Relaxed structures from a DFT study of Co(CH2CHCH2)(CO)3 adsorbed on Si-terminated CoSi2(111) precovered with 6.1 I per nm²

They can include metastable forms and reference structures, such as a clean host or a free molecule. Learned potentials proposed many of the starting structures, and made any amorphous part.

A slab (C6Co49H5I9O3Si96), relaxed in rev-vdW-DF2 with the first 72 atoms held:
168
Lattice="13.1029 0 0 -6.5515 11.3475 0 0 0 35" pbc="T T F"
Si 4.368 0 6
Si 10.919 0 6
Si 1.092 1.891 6
Si 7.643 1.891 6
Si -2.184 3.783 6
Si 4.368 3.783 6
Si 1.092 5.674 6
Si 7.643 5.674 6
Si -2.184 7.565 6
Si 4.368 7.565 6
Si -5.46 9.456 6
Si 1.092 9.456 6
Co 2.184 0 6.772
Co 8.735 0 6.772
Co -1.092 1.891 6.772
Co 5.46 1.891 6.772
Co 2.184 3.783 6.772
Co 8.735 3.783 6.772
Co -1.092 5.674 6.772
Co 5.459 5.674 6.772
Co -4.368 7.565 6.772
Co 2.184 7.565 6.772
Co -1.092 9.456 6.772
Co 5.459 9.456 6.772
Si 0 0 7.544
Si 6.551 0 7.544
Si 3.276 1.891 7.544
Si 9.827 1.891 7.544
Si 0 3.783 7.544
Si 6.551 3.783 7.544
Si -3.276 5.674 7.544
Si 3.276 5.674 7.544
Si 0 7.565 7.544
Si 6.551 7.565 7.544
Si -3.276 9.456 7.544
Si 3.276 9.456 7.544
Si 2.184 0 9.088
Si 8.735 0 9.088
Si -1.092 1.891 9.088
Si 5.46 1.891 9.088
Si 2.184 3.783 9.088
Si 8.735 3.783 9.088
Si -1.092 5.674 9.088
Si 5.459 5.674 9.088
Si -4.368 7.565 9.088
Si 2.184 7.565 9.088
Si -1.092 9.456 9.088
Si 5.459 9.456 9.088
Co 0 0 9.861
Co 6.551 0 9.861
Co 3.276 1.891 9.861
Co 9.827 1.891 9.861
Co 0 3.783 9.861
Co 6.551 3.783 9.861
Co -3.276 5.674 9.861
Co 3.276 5.674 9.861
Co 0 7.565 9.861
Co 6.551 7.565 9.861
Co -3.276 9.456 9.861
Co 3.276 9.456 9.861
Si 4.368 0 10.633
Si 10.919 0 10.633
Si 1.092 1.891 10.633
Si 7.643 1.891 10.633
Si -2.184 3.783 10.633
Si 4.368 3.783 10.633
Si 1.092 5.674 10.633
Si 7.643 5.674 10.633
Si -2.184 7.565 10.633
Si 4.368 7.565 10.633
Si -5.46 9.456 10.633
Si 1.092 9.456 10.633
Si 6.55 0.008 12.169
Si 3.273 1.903 12.173
Si 9.845 1.895 12.175
Si -0.008 3.781 12.178
Si 6.564 3.799 12.169
Si 3.267 5.702 12.173
Si 9.813 5.65 12.173
Si -0.018 7.562 12.169
Si 6.551 7.562 12.177
Si -3.285 9.442 12.177
Si 3.295 9.459 12.173
Si -6.531 11.335 12.169
Co 4.353 0.002 12.929
Co 10.955 0.003 12.947
Co 7.656 1.908 12.931
Co 4.375 3.812 12.909
Co 1.074 5.686 12.947
Co -2.204 7.536 12.949
Co 1.1 9.448 12.912
Co 1.089 1.883 12.957
Co 10.917 3.781 13.001
Co 7.642 5.674 12.997
Co 4.369 7.574 12.986
Co 7.642 9.449 12.99
Si 5.461 1.899 13.646
Si -1.093 9.456 13.643
Si 2.189 11.346 13.64
Si -1.083 1.895 13.741
Si 2.19 3.795 13.662
Si -1.098 5.667 13.739
Si 5.454 5.686 13.735
Si 2.176 7.57 13.721
Si 8.729 7.558 13.741
Si 5.462 9.454 13.746
Si -4.361 11.344 13.728
Si 8.732 3.778 13.757
Si 4.375 0.002 15.224
Si 10.925 0.005 15.213
Si 1.115 1.867 15.231
Si 7.639 1.854 15.22
Si 4.383 3.775 15.174
Si 1.068 5.673 15.219
Si -2.19 7.541 15.216
Si 1.082 9.469 15.2
Si 10.92 3.754 15.286
Si 7.635 5.638 15.28
Si 4.342 7.576 15.271
Si -5.444 9.445 15.267
Co 5.467 1.863 15.936
Co -1.084 9.454 15.926
Co 2.176 11.335 15.922
Co 2.202 3.758 15.968
Co 2.167 0.008 16.09
Co -1.111 1.926 16.117
Co 8.704 3.791 16.134
Co -1.094 5.686 16.129
Co 5.437 5.687 16.106
Co 2.164 7.531 16.07
Co -4.38 7.598 16.115
Co 5.415 9.497 16.126
Si -0.004 0.017 16.558
Si 9.771 1.805 16.611
Si 3.34 1.95 16.613
Si 6.486 3.694 16.607
Si 0.094 3.778 16.602
Si 3.225 5.603 16.552
Si -3.277 5.677 16.579
Si 6.534 7.571 16.562
Si -0.043 7.653 16.578
Si -3.176 9.47 16.599
Si 3.189 9.523 16.618
Si 0.001 11.332 16.782
I -0.728 1.321 18.707
I 8.948 3.107 18.72
I 5.519 5.011 18.713
I -0.544 5.174 18.746
I -3.922 7.011 18.713
I 2.154 7.938 18.701
I 5.812 8.866 18.708
I -3.85 10.924 18.685
I 0.017 11.341 19.351
H 3.816 2.487 19.79
H 2.371 3.635 19.801
C 2.967 2.897 20.343
C 2.394 2.156 21.402
H 4.131 0.868 21.631
H 1.368 2.328 21.733
O 3.016 6.177 21.795
O 6.671 3.238 21.898
C 5.52 3.264 21.977
C 3.299 5.072 21.979
C 3.288 1.34 22.141
Co 3.743 3.39 22.241
H 2.943 0.839 23.046
C 3.486 3.392 23.988
O 3.328 3.382 25.13

A slab (C6Co49H5I9O3Si96), relaxed in rev-vdW-DF2 with the first 72 atoms held:
168
Lattice="13.1029 0 0 -6.5515 11.3475 0 0 0 35" pbc="T T F"
Si 4.368 0 6
Si 10.919 0 6
Si 1.092 1.891 6
Si 7.643 1.891 6
Si -2.184 3.783 6
Si 4.368 3.783 6
Si 1.092 5.674 6
Si 7.643 5.674 6
Si -2.184 7.565 6
Si 4.368 7.565 6
Si -5.46 9.456 6
Si 1.092 9.456 6
Co 2.184 0 6.772
Co 8.735 0 6.772
Co -1.092 1.891 6.772
Co 5.46 1.891 6.772
Co 2.184 3.783 6.772
Co 8.735 3.783 6.772
Co -1.092 5.674 6.772
Co 5.459 5.674 6.772
Co -4.368 7.565 6.772
Co 2.184 7.565 6.772
Co -1.092 9.456 6.772
Co 5.459 9.456 6.772
Si 0 0 7.544
Si 6.551 0 7.544
Si 3.276 1.891 7.544
Si 9.827 1.891 7.544
Si 0 3.783 7.544
Si 6.551 3.783 7.544
Si -3.276 5.674 7.544
Si 3.276 5.674 7.544
Si 0 7.565 7.544
Si 6.551 7.565 7.544
Si -3.276 9.456 7.544
Si 3.276 9.456 7.544
Si 2.184 0 9.088
Si 8.735 0 9.088
Si -1.092 1.891 9.088
Si 5.46 1.891 9.088
Si 2.184 3.783 9.088
Si 8.735 3.783 9.088
Si -1.092 5.674 9.088
Si 5.459 5.674 9.088
Si -4.368 7.565 9.088
Si 2.184 7.565 9.088
Si -1.092 9.456 9.088
Si 5.459 9.456 9.088
Co 0 0 9.861
Co 6.551 0 9.861
Co 3.276 1.891 9.861
Co 9.827 1.891 9.861
Co 0 3.783 9.861
Co 6.551 3.783 9.861
Co -3.276 5.674 9.861
Co 3.276 5.674 9.861
Co 0 7.565 9.861
Co 6.551 7.565 9.861
Co -3.276 9.456 9.861
Co 3.276 9.456 9.861
Si 4.368 0 10.633
Si 10.919 0 10.633
Si 1.092 1.891 10.633
Si 7.643 1.891 10.633
Si -2.184 3.783 10.633
Si 4.368 3.783 10.633
Si 1.092 5.674 10.633
Si 7.643 5.674 10.633
Si -2.184 7.565 10.633
Si 4.368 7.565 10.633
Si -5.46 9.456 10.633
Si 1.092 9.456 10.633
Si 3.2 1.895 12.164
Si 9.752 1.881 12.165
Si 0.051 3.783 12.181
Si 6.612 3.781 12.188
Si 3.196 5.663 12.166
Si 9.747 5.675 12.166
Si 0.059 7.56 12.187
Si 6.605 7.561 12.182
Si -3.355 9.443 12.166
Si 3.2 9.457 12.165
Si -6.488 11.344 12.189
Si 0.048 11.345 12.178
Co 4.343 3.78 12.877
Co 10.871 3.78 12.856
Co -2.21 7.559 12.879
Co 4.321 7.561 12.855
Co -2.236 11.345 12.853
Co 4.347 11.343 12.873
Co 1.107 1.901 13.206
Co 7.657 1.879 13.205
Co 1.107 5.663 13.223
Co 7.659 5.678 13.223
Co -5.443 9.442 13.218
Co 1.103 9.461 13.203
Si 5.402 1.88 13.485
Si 11.955 1.9 13.484
Si -1.148 5.664 13.486
Si 5.404 5.681 13.482
Si 5.406 9.445 13.485
Si -1.153 9.463 13.479
Si 2.264 -0.001 13.836
Si 8.821 3.778 13.838
Si 2.271 7.564 13.836
Si 2.299 11.344 13.847
Si 2.301 3.784 13.86
Si -4.25 7.561 13.866
Si -1.93 3.789 15.108
Si 4.696 3.774 15.148
Si 4.626 7.546 15.107
Si -1.94 11.333 15.104
Si 4.694 11.341 15.14
Si -1.853 7.561 15.151
Si 1.558 1.892 15.476
Si 8.104 1.884 15.474
Si 1.579 5.677 15.494
Si 8.133 5.662 15.493
Si -4.976 9.448 15.489
Si 1.555 9.443 15.47
Co -0.679 1.916 15.678
Co 5.87 1.851 15.679
Co -0.66 5.65 15.674
Co 5.893 5.683 15.668
Co 5.884 9.424 15.677
Co -0.675 9.478 15.666
Co 2.586 0.011 16.237
Co 9.148 3.754 16.242
Co 2.602 7.581 16.239
Co 2.68 3.781 16.331
Co -3.866 7.558 16.338
Co 2.671 11.336 16.31
Si 0.259 3.78 16.543
Si 6.812 7.553 16.532
Si 0.255 11.336 16.543
Si 3.873 1.882 16.628
Si 10.425 1.881 16.615
Si 3.883 9.451 16.615
Si 0.26 -0.001 16.661
Si 6.816 3.767 16.668
Si -2.649 5.665 16.674
Si 3.906 5.672 16.676
Si 0.267 7.569 16.672
Si -2.659 9.458 16.673
I 1.593 3.714 18.764
I 10.058 4.034 18.773
I 3.51 7.287 18.764
I 8.125 7.567 18.759
I -3.039 11.14 18.762
I 1.614 11.308 18.752
I 6.116 3.705 19.138
I -0.411 7.583 19.139
I 6.095 11.332 19.134
H 10.085 1.346 20.746
H 8.175 2.763 21.579
O 5.974 0.275 21.795
C 9.962 1.556 21.811
O 2.914 8.923 21.917
C 7.072 0.268 22.153
C 2.614 9.993 22.232
C 8.885 2.334 22.289
H 11.496 0.159 22.456
Co 8.727 0.276 22.755
C 10.739 0.875 22.782
H 8.962 2.843 23.251
H 10.923 1.336 23.753
C 8.525 0.295 24.541
O 8.381 0.245 25.683

A slab (C6Co49H5I9O3Si96), relaxed in rev-vdW-DF2 with the first 72 atoms held:
168
Lattice="13.1029 0 0 -6.5515 11.3475 0 0 0 35" pbc="T T F"
Si 4.368 0 6
Si 10.919 0 6
Si 1.092 1.891 6
Si 7.643 1.891 6
Si -2.184 3.783 6
Si 4.368 3.783 6
Si 1.092 5.674 6
Si 7.643 5.674 6
Si -2.184 7.565 6
Si 4.368 7.565 6
Si -5.46 9.456 6
Si 1.092 9.456 6
Co 2.184 0 6.772
Co 8.735 0 6.772
Co -1.092 1.891 6.772
Co 5.46 1.891 6.772
Co 2.184 3.783 6.772
Co 8.735 3.783 6.772
Co -1.092 5.674 6.772
Co 5.459 5.674 6.772
Co -4.368 7.565 6.772
Co 2.184 7.565 6.772
Co -1.092 9.456 6.772
Co 5.459 9.456 6.772
Si 0 0 7.544
Si 6.551 0 7.544
Si 3.276 1.891 7.544
Si 9.827 1.891 7.544
Si 0 3.783 7.544
Si 6.551 3.783 7.544
Si -3.276 5.674 7.544
Si 3.276 5.674 7.544
Si 0 7.565 7.544
Si 6.551 7.565 7.544
Si -3.276 9.456 7.544
Si 3.276 9.456 7.544
Si 2.184 0 9.088
Si 8.735 0 9.088
Si -1.092 1.891 9.088
Si 5.46 1.891 9.088
Si 2.184 3.783 9.088
Si 8.735 3.783 9.088
Si -1.092 5.674 9.088
Si 5.459 5.674 9.088
Si -4.368 7.565 9.088
Si 2.184 7.565 9.088
Si -1.092 9.456 9.088
Si 5.459 9.456 9.088
Co 0 0 9.861
Co 6.551 0 9.861
Co 3.276 1.891 9.861
Co 9.827 1.891 9.861
Co 0 3.783 9.861
Co 6.551 3.783 9.861
Co -3.276 5.674 9.861
Co 3.276 5.674 9.861
Co 0 7.565 9.861
Co 6.551 7.565 9.861
Co -3.276 9.456 9.861
Co 3.276 9.456 9.861
Si 4.368 0 10.633
Si 10.919 0 10.633
Si 1.092 1.891 10.633
Si 7.643 1.891 10.633
Si -2.184 3.783 10.633
Si 4.368 3.783 10.633
Si 1.092 5.674 10.633
Si 7.643 5.674 10.633
Si -2.184 7.565 10.633
Si 4.368 7.565 10.633
Si -5.46 9.456 10.633
Si 1.092 9.456 10.633
Si 6.535 0.025 12.171
Si 3.287 1.878 12.17
Si 9.818 1.895 12.178
Si -0.002 3.776 12.174
Si 6.57 3.781 12.174
Si -3.254 5.691 12.166
Si 3.276 5.671 12.169
Si -0.01 7.582 12.175
Si 6.572 7.568 12.173
Si -3.277 9.464 12.176
Si 3.259 9.463 12.169
Si 6.543 11.325 12.174
Co 1.099 1.868 12.911
Co 4.383 3.769 12.933
Co 1.079 5.678 12.929
Co 7.681 5.676 12.945
Co 4.378 7.58 12.912
Co 1.071 9.489 12.946
Co 4.349 11.34 12.949
Co 4.366 0.004 13.002
Co 7.64 1.896 12.999
Co -2.189 3.796 12.952
Co -2.185 7.578 12.989
Co -5.457 9.454 12.989
Si 2.186 3.78 13.645
Si 5.467 5.681 13.637
Si 2.184 7.571 13.643
Si 8.728 0.009 13.74
Si -1.087 1.886 13.659
Si 8.745 3.781 13.74
Si -1.085 5.681 13.727
Si -4.364 7.573 13.748
Si -1.097 9.467 13.745
Si 5.453 9.457 13.724
Si -4.373 11.341 13.738
Si 5.457 1.898 13.762
Si 1.108 1.89 15.175
Si -2.162 3.798 15.227
Si 4.364 3.81 15.221
Si 1.101 5.662 15.222
Si 7.651 5.66 15.211
Si 4.36 7.544 15.199
Si 1.083 9.47 15.214
Si 4.342 11.341 15.22
Si 4.358 0.027 15.287
Si 7.64 1.912 15.284
Si -2.169 7.569 15.266
Si 7.619 9.439 15.276
Co 2.193 3.801 15.933
Co 5.456 5.678 15.916
Co 2.194 7.56 15.925
Co -1.076 1.91 15.965
Co 5.426 1.872 16.142
Co 8.714 3.737 16.117
Co -1.109 5.656 16.087
Co 8.692 7.516 16.126
Co -1.103 9.41 16.119
Co 5.438 9.483 16.078
Co -4.392 11.328 16.116
Co 2.176 11.328 16.126
Si 13.049 0.068 16.555
Si 9.918 1.888 16.599
Si 3.206 1.974 16.616
Si 0.066 3.719 16.608
Si 6.494 3.862 16.611
Si 9.823 5.648 16.554
Si 0.1 7.537 16.599
Si 6.47 7.491 16.615
Si -3.294 9.444 16.571
Si 3.23 9.367 16.57
Si -0.005 11.333 16.584
Si 3.281 5.683 16.775
I 9.288 0.477 18.732
I 2.195 0.673 18.732
I 5.678 2.542 18.726
I 9.075 4.343 18.695
I -0.567 6.042 18.689
I -3.993 8.133 18.709
I 5.444 9.054 18.711
I -0.639 9.982 18.718
I 3.308 5.676 19.332
H -1.075 3.195 19.795
H 1.265 3.391 20.708
C -0.813 2.771 20.768
H 10.243 2.308 21.335
C 0.493 2.885 21.291
C 11.289 2.281 21.646
H 0.849 2.173 22.039
O 9.697 5.612 22.008
C -2.434 4.993 22.105
C 0.143 5.453 22.228
O 0.859 6.357 22.219
Co -0.943 4.069 22.306
H 11.536 1.508 22.376
C -0.784 3.528 24.012
O -0.724 3.227 25.122

A slab (C6Co49H5I9O3Si96), relaxed in rev-vdW-DF2 with the first 72 atoms held:
168
Lattice="13.1029 0 0 -6.5515 11.3475 0 0 0 35" pbc="T T F"
Si 4.368 0 6
Si 10.919 0 6
Si 1.092 1.891 6
Si 7.643 1.891 6
Si -2.184 3.783 6
Si 4.368 3.783 6
Si 1.092 5.674 6
Si 7.643 5.674 6
Si -2.184 7.565 6
Si 4.368 7.565 6
Si -5.46 9.456 6
Si 1.092 9.456 6
Co 2.184 0 6.772
Co 8.735 0 6.772
Co -1.092 1.891 6.772
Co 5.46 1.891 6.772
Co 2.184 3.783 6.772
Co 8.735 3.783 6.772
Co -1.092 5.674 6.772
Co 5.459 5.674 6.772
Co -4.368 7.565 6.772
Co 2.184 7.565 6.772
Co -1.092 9.456 6.772
Co 5.459 9.456 6.772
Si 0 0 7.544
Si 6.551 0 7.544
Si 3.276 1.891 7.544
Si 9.827 1.891 7.544
Si 0 3.783 7.544
Si 6.551 3.783 7.544
Si -3.276 5.674 7.544
Si 3.276 5.674 7.544
Si 0 7.565 7.544
Si 6.551 7.565 7.544
Si -3.276 9.456 7.544
Si 3.276 9.456 7.544
Si 2.184 0 9.088
Si 8.735 0 9.088
Si -1.092 1.891 9.088
Si 5.46 1.891 9.088
Si 2.184 3.783 9.088
Si 8.735 3.783 9.088
Si -1.092 5.674 9.088
Si 5.459 5.674 9.088
Si -4.368 7.565 9.088
Si 2.184 7.565 9.088
Si -1.092 9.456 9.088
Si 5.459 9.456 9.088
Co 0 0 9.861
Co 6.551 0 9.861
Co 3.276 1.891 9.861
Co 9.827 1.891 9.861
Co 0 3.783 9.861
Co 6.551 3.783 9.861
Co -3.276 5.674 9.861
Co 3.276 5.674 9.861
Co 0 7.565 9.861
Co 6.551 7.565 9.861
Co -3.276 9.456 9.861
Co 3.276 9.456 9.861
Si 4.368 0 10.633
Si 10.919 0 10.633
Si 1.092 1.891 10.633
Si 7.643 1.891 10.633
Si -2.184 3.783 10.633
Si 4.368 3.783 10.633
Si 1.092 5.674 10.633
Si 7.643 5.674 10.633
Si -2.184 7.565 10.633
Si 4.368 7.565 10.633
Si -5.46 9.456 10.633
Si 1.092 9.456 10.633
Si 6.602 0 12.18
Si 3.198 1.893 12.165
Si 9.749 1.88 12.166
Si 0.05 3.782 12.18
Si 6.613 3.777 12.188
Si 3.198 5.662 12.165
Si 9.75 5.675 12.165
Si 0.062 7.56 12.189
Si 6.601 7.565 12.18
Si -3.353 9.445 12.165
Si 3.198 9.458 12.165
Si -6.491 11.344 12.188
Co 4.344 3.777 12.877
Co 10.87 3.78 12.855
Co -2.206 7.559 12.875
Co 4.317 7.563 12.854
Co -2.233 11.346 12.854
Co 4.343 11.343 12.877
Co 1.105 1.899 13.21
Co 7.661 1.879 13.221
Co 1.109 5.66 13.218
Co 7.656 5.681 13.204
Co -5.444 9.445 13.214
Co 1.105 9.464 13.208
Si 5.405 1.88 13.489
Si 11.952 1.899 13.48
Si -1.146 5.662 13.489
Si 5.4 5.681 13.477
Si 5.404 9.445 13.488
Si -1.15 9.464 13.479
Si 2.268 -0.001 13.835
Si 8.82 3.781 13.836
Si 2.267 7.563 13.837
Si 8.852 -0.001 13.859
Si 2.301 3.781 13.859
Si -4.251 7.564 13.854
Si -1.931 3.767 15.107
Si 4.697 3.776 15.147
Si -1.854 7.557 15.144
Si 4.617 7.552 15.105
Si -1.93 11.336 15.105
Si 4.695 11.34 15.148
Si 1.562 1.888 15.478
Si 8.127 1.891 15.493
Si 1.572 5.67 15.491
Si 8.111 5.668 15.472
Si -4.982 9.457 15.486
Si 1.561 9.452 15.476
Co -0.67 1.906 15.668
Co 5.885 1.857 15.682
Co -0.669 5.637 15.683
Co 5.878 5.692 15.664
Co 5.88 9.421 15.681
Co -0.672 9.473 15.667
Co 2.595 0.012 16.236
Co 9.147 3.8 16.239
Co 2.592 7.577 16.239
Co 2.681 3.78 16.332
Co -3.874 7.564 16.319
Co 2.679 11.343 16.33
Si 0.258 3.769 16.545
Si 6.81 7.553 16.534
Si 0.259 11.335 16.541
Si 3.883 1.886 16.625
Si -2.673 5.67 16.621
Si 3.879 9.447 16.628
Si 10.448 1.891 16.675
Si 6.816 3.785 16.669
Si 3.895 5.675 16.67
Si 0.261 7.565 16.668
Si -2.659 9.456 16.661
Si -6.287 11.346 16.665
I 8.154 7.485 18.749
I 10.056 3.508 18.763
I 1.598 3.721 18.765
I 3.509 7.338 18.761
I -3.034 11.143 18.762
I 1.593 11.273 18.763
I 6.12 3.758 19.134
I -0.454 7.506 19.137
I 6.112 11.29 19.14
H -4.819 9.645 20.966
H -2.58 8.712 21.648
O 9.68 5.506 21.719
O 5.5 6.989 21.816
C -4.546 9.548 22.019
C 9.056 6.391 22.121
C 6.553 7.284 22.187
C -3.303 9.009 22.411
Co 8.15 7.735 22.802
H 6.575 10.032 22.762
C -5.513 9.744 23.038
H -2.886 9.241 23.392
H -5.196 10.051 24.036
C 8.249 7.42 24.566
O 8.26 7.174 25.692

A slab (C6Co49H5I9O3Si96), relaxed in rev-vdW-DF2 with the first 72 atoms held:
168
Lattice="13.1029 0 0 -6.5515 11.3475 0 0 0 35" pbc="T T F"
Si 4.368 0 6
Si 10.919 0 6
Si 1.092 1.891 6
Si 7.643 1.891 6
Si -2.184 3.782 6
Si 4.368 3.782 6
Si 1.092 5.674 6
Si 7.643 5.674 6
Si -2.184 7.565 6
Si 4.368 7.565 6
Si -5.46 9.456 6
Si 1.092 9.456 6
Co 2.184 0 6.772
Co 8.735 0 6.772
Co -1.092 1.891 6.772
Co 5.46 1.891 6.772
Co 2.184 3.782 6.772
Co 8.735 3.782 6.772
Co -1.092 5.674 6.772
Co 5.46 5.674 6.772
Co -4.368 7.565 6.772
Co 2.184 7.565 6.772
Co -1.092 9.456 6.772
Co 5.46 9.456 6.772
Si 0 0 7.544
Si 6.552 0 7.544
Si 3.276 1.891 7.544
Si 9.827 1.891 7.544
Si 0 3.782 7.544
Si 6.552 3.782 7.544
Si -3.276 5.674 7.544
Si 3.276 5.674 7.544
Si 0 7.565 7.544
Si 6.552 7.565 7.544
Si -3.276 9.456 7.544
Si 3.276 9.456 7.544
Si 2.184 0 9.088
Si 8.735 0 9.088
Si -1.092 1.891 9.088
Si 5.46 1.891 9.088
Si 2.184 3.782 9.088
Si 8.735 3.782 9.088
Si -1.092 5.674 9.088
Si 5.46 5.674 9.088
Si -4.368 7.565 9.088
Si 2.184 7.565 9.088
Si -1.092 9.456 9.088
Si 5.46 9.456 9.088
Co 0 0 9.86
Co 6.552 0 9.86
Co 3.276 1.891 9.86
Co 9.827 1.891 9.86
Co 0 3.782 9.86
Co 6.552 3.782 9.86
Co -3.276 5.674 9.86
Co 3.276 5.674 9.86
Co 0 7.565 9.86
Co 6.552 7.565 9.86
Co -3.276 9.456 9.86
Co 3.276 9.456 9.86
Si 4.368 0 10.633
Si 10.919 0 10.633
Si 1.092 1.891 10.633
Si 7.643 1.891 10.633
Si -2.184 3.782 10.633
Si 4.368 3.782 10.633
Si 1.092 5.674 10.633
Si 7.643 5.674 10.633
Si -2.184 7.565 10.633
Si 4.368 7.565 10.633
Si -5.46 9.456 10.633
Si 1.092 9.456 10.633
Si 6.601 -0.001 12.18
Si 3.198 1.892 12.165
Si 9.75 1.879 12.165
Si 0.051 3.782 12.18
Si 6.613 3.777 12.187
Si 3.198 5.662 12.165
Si 9.75 5.675 12.164
Si 0.062 7.56 12.188
Si 6.602 7.566 12.179
Si -3.354 9.444 12.165
Si 3.197 9.459 12.165
Si -6.49 11.343 12.189
Co 4.344 3.776 12.876
Co 10.871 3.78 12.854
Co -2.207 7.559 12.877
Co 4.318 7.565 12.854
Co -2.234 11.345 12.855
Co 4.344 11.342 12.878
Co 1.105 1.899 13.209
Co 7.66 1.877 13.216
Co 1.109 5.662 13.219
Co 7.655 5.681 13.203
Co -5.443 9.444 13.219
Co 1.104 9.464 13.21
Si 5.404 1.879 13.487
Si 11.952 1.899 13.48
Si -1.146 5.662 13.489
Si 5.399 5.682 13.474
Si 5.405 9.446 13.49
Si -1.151 9.463 13.479
Si 8.819 3.781 13.833
Si 2.268 7.564 13.838
Si -4.284 11.346 13.838
Si 2.3 3.782 13.858
Si -4.252 7.564 13.856
Si 2.3 11.346 13.859
Si -1.931 3.769 15.105
Si 4.695 3.775 15.145
Si -1.854 7.555 15.147
Si 4.618 7.554 15.106
Si -1.933 11.331 15.107
Si 4.694 11.341 15.149
Si 1.56 1.886 15.477
Si 8.123 1.888 15.489
Si 1.573 5.675 15.491
Si 8.112 5.669 15.471
Si -4.979 9.455 15.491
Si 1.562 9.452 15.479
Co -0.672 1.908 15.668
Co 5.88 1.853 15.68
Co -0.669 5.637 15.683
Co 5.879 5.693 15.657
Co 5.882 9.422 15.684
Co -0.671 9.471 15.665
Co 2.596 0.016 16.243
Co 9.146 3.796 16.231
Co 2.595 7.581 16.242
Co 2.678 3.782 16.327
Co -3.874 7.558 16.325
Co 2.678 11.346 16.334
Si 0.259 3.769 16.542
Si 6.809 7.551 16.539
Si 0.257 11.333 16.542
Si 3.878 1.888 16.619
Si 6.816 3.785 16.648
Si -2.672 5.665 16.625
Si 3.881 9.451 16.63
Si 0.263 0.002 16.669
Si 10.446 1.893 16.672
Si 3.897 5.675 16.668
Si 0.263 7.566 16.669
Si -2.656 9.449 16.667
I 10.045 3.541 18.765
I 1.603 3.722 18.768
I 3.508 7.306 18.769
I 8.143 7.482 18.759
I -3.059 11.042 18.769
I 1.589 11.29 18.772
I 6.12 3.759 19.1
I -0.439 7.516 19.133
I 6.111 11.306 19.134
H 5.258 1.208 21.155
H 3.677 2.155 21.171
C 4.473 1.681 21.748
O 4.202 5.231 22.167
O 8.267 2.792 22.252
C 7.165 2.781 22.589
C 4.707 4.281 22.588
C 4.224 1.25 23.073
Co 5.473 2.82 23.208
H 6.16 0.283 23.281
H 3.259 1.41 23.556
C 5.357 0.808 23.801
H 5.265 0.583 24.864
C 5.54 3.344 24.892
O 5.596 3.675 25.995
